Simulation summary

| Formula | Space group | Case | Method | Result |
|---|---|---|---|---|
| V4S7Se | R3m | on the lattice of Hf4S7Se | DFT-r2SCAN | density of states within about 0.4 eV of the Fermi level 0.515 states/eV per atom; spin polarisation near the Fermi level 86.98 %; largest spin moment on one atom 1.391 μB |
| MnAu$_2$ | I4/mmm, No. 139 | (001) in-plane biaxial strain of +3% | DFT-PBEsol | volume 16.6 Å³/atom |